compound  space group  system  method  remark  result
ZrSnS4  P-3m1  V substituting for Zr, 1 in 4  optB88-vdW+U  -  total magnetic moment per cell 1.002 μB; maximum local spin moment 1.618 μB
Ru2CoCuAl2  Cmmm  (100) surface, 4.1 Å film  WC  doubtful: it includes the strain energy of another functional's geometry  surface formation energy 2.51 J/m²
Ti2SnS3Se3  -  sheet  PBEsol  -  DOS near E$_F$ (about ±0.4 eV) 0.297 states/eV per atom
CdBiS2Br  C2/m  (100) surface, 19.9 Å film  PBEsol  doubtful: it includes the strain energy of another functional's geometry  surface formation energy 0.49 J/m²
FeNiB2  Pmn21  (100) surface, 4.6 Å film  PBE  doubtful  WF 5.07 eV
trirutile Fe$_2$TeO$_6$ (001) surface  -  17.9 Å film  r2SCAN  not the ground state  DOS near E$_F$ (about ±0.2 eV) 0.305 states/eV per atom; spin polarization near the Fermi level 17.33 %; maximum local spin moment 3.922 μB
O3-type NaCrO$_2$  -  -  HSE06  not the ground state  calculated widest DOS gap near the Fermi level E$_F$ 4.483 eV; calculated energy separation between the highest filled and lowest empty states 4.483 eV; maximum local spin moment 2.891 μB
LiAgBi$_2$O$_6$  R3, rhombohedral  -  r2SCAN+D4  doubtful: the cell and its end members may not have kept one structure  excess enthalpy over a mechanical mixture of R$\bar{3}$ AgBiO$_3$ and R$\bar{3}$ LiBiO$_3$ 12.32 meV atom⁻¹
Hf$_2$ZrSi$_3$N$_8$  P1, triclinic  -  PBEsol  -  polycrystalline longitudinal sound velocity 6.224 km/s; polycrystalline transverse sound velocity 3.321 km/s; elastic Debye temperature θ$_D$ 488.5 K
C5Si  P3m1  under +0.75% of biaxial strain in the (0001) plane ({111} on the underlying cubic axes)  PBE+D3(BJ)  -  calculated widest DOS gap near the Fermi level E$_F$ 1.548 eV; calculated energy separation between the highest filled and lowest empty states 1.548 eV
Zr$_2$PdZn  -  (110) thin film, about 10 Å thick  PBEsol  -  WF 4.30 eV
CuSe2  Pa-3  neutral Se vacancy, 24-atom cell, Se-rich  rVV10  doubtful: it includes the strain energy of another functional's geometry  defect formation energy 0.44 eV
Ca2Cu6P5  Fmmm  Hf substituting for Ca, 1 in 4  PBEsol  doubtful: it relaxed to a cell whose proportions differ from the given one's by over 8%  energy of substitution 2.03 eV
In$_3$Al$_2$P$_4$As  R3m, rhombohedral  -  LDA  -  incompressibility 75 GPa
Si$_3$C  P$\bar{4}$m2, tetragonal  substitutional Co on the Si site (Co$_{\mathrm{Si}}$) (next to 2 C), 1 in 24  r2SCAN  -  DOS near E$_F$ (about ±0.4 eV) 0.181 states/eV per atom; spin polarization near the Fermi level -19.71 %; total magnetic moment per cell 1.445 μB; maximum local spin moment 1.210 μB
NaGaF$_4$  Cmcm, orthorhombic  -  PET-MAD-S 1.6 (machine-learned potential)  -  ΔE$_f$ -2.98 eV/atom